We ran r2SCAN on a neutral hydrogen interstitial (H_i) in Ca2Pd3Au [R-3m, #166] (24 atoms per supercell) and found that its greatest distance moved by any host atom is 0.086 Å.
When a neutral O interstitial in NaCaLuH6 [P-6] (54-atom cell) is calculated with r2SCAN, the greatest distance moved by any host atom is 1.073 Å.
When a neutral O interstitial in CrPt3 [I4/mmm] (32-atom cell) is calculated with PBEsol, the greatest distance moved by any host atom is 0.253 Å.
When a neutral native aluminum interstitial (Al_i) in La2ScAlO6 [R3, #146] (30 atoms per supercell) is calculated with r2SCAN, the greatest distance moved by any host atom is 0.922 Å.
When a neutral hydrogen interstitial (H_i) in NiAgCu2 [I4/mmm, #139] (32 atoms per supercell) is calculated with r2SCAN, the greatest distance moved by any host atom is 0.103 Å.
We ran r2SCAN on a neutral native tin interstitial (Sn_i) in Sr5Pd2Sn [Fmmm, #69] (32 atoms per supercell) and found that its greatest distance moved by any host atom is 2.755 Å.
We ran r2SCAN on a neutral native sulfur interstitial (S_i) in CdZn5S6 [R3, #146] (24 atoms per supercell) and found that its greatest distance moved by any host atom is 1.004 Å.
When a neutral hydrogen interstitial (H_i) in Na3POS3 [Cmc21, #36] (32 atoms per supercell) is calculated with HSE06, the greatest distance moved by any host atom is 0.503 Å.
When a neutral Li interstitial in Ca3STe2 [P-3m1] (24-atom cell) is calculated with PBEsol, the greatest distance moved by any host atom is 0.211 Å.
When a neutral boron interstitial (B_i) in PdCo7Si2Ge2 [Pm, #6] (24 atoms per supercell) is calculated with r2SCAN, the greatest distance moved by any host atom is 0.418 Å.
We ran HSE06 on a neutral native selenium interstitial (Se_i) in Mg2Cd4S3Se3 [P3m1, #156] (36 atoms per supercell) and found that its greatest distance moved by any host atom is 1.208 Å.
When a neutral native copper interstitial (Cu_i) in CaCu2Zn9 [P6/mmm, #191] (36 atoms per supercell) is calculated with r2SCAN, the greatest distance moved by any host atom is 1.072 Å.
We ran r2SCAN on a neutral hydrogen interstitial (H_i) in ordered Hf2Sn0.5Ge0.5 [P4/mcc, #124] (24 atoms per supercell) and found that its greatest distance moved by any host atom is 0.051 Å.
When a neutral He interstitial in Cu2InO4 [I41/a] (28-atom cell) is calculated with r2SCAN, the greatest distance moved by any host atom is 0.294 Å.
When a neutral C interstitial in ScVFe4 [F-43m] (24-atom cell) is calculated with r2SCAN (remark: doubtful), the greatest distance moved by any host atom is 0.483 Å.
When a neutral oxygen-site vacancy (V_O) (site 1 of 3) in CaRuPb2O6 [P21/c, #14] (40 atoms per supercell) is calculated with PBEsol, the greatest distance moved by any host atom is 0.413 Å.
We ran r2SCAN on a neutral La interstitial in La4Ge3 [I-43d] (28-atom cell) and found that its greatest distance moved by any host atom is 0.391 Å.
When a neutral native rubidium interstitial (Rb_i) in Rb3PtO4 [I4/mmm, #139] (32 atoms per supercell) is calculated with r2SCAN, the greatest distance moved by any host atom is 1.385 Å.
We ran r2SCAN on a neutral native platinum interstitial (Pt_i) in SrPt3P [C2/m, #12] (30 atoms per supercell) (remark: doubtful: the result may have an error that comes from the set-up or the analysis) and found that its greatest distance moved by any host atom is 1.977 Å.
We ran r2SCAN on a neutral cesium-site vacancy (V_Cs) in CsPdTe [C2/m, #12] (36 atoms per supercell) and found that its greatest distance moved by any host atom is 0.299 Å.
When a neutral Ga-on-Al antisite (9-fold site) in Ca2GaAl2 [C2/m] (30-atom cell) is calculated with r2SCAN, the greatest distance moved by any host atom is 0.038 Å.
We ran r2SCAN on a neutral Kr interstitial in NaZnP [P63/mmc] (24-atom cell) and found that its greatest distance moved by any host atom is 0.892 Å.
We ran r2SCAN on a neutral oxygen interstitial (O_i) in VNi2Zn [P4/mmm, #123] (32 atoms per supercell) and found that its greatest distance moved by any host atom is 0.245 Å.
When a neutral native copper interstitial (Cu_i) in Y5AgCu2 [I4/mcm, #140] (32 atoms per supercell) is calculated with r2SCAN, the greatest distance moved by any host atom is 0.575 Å.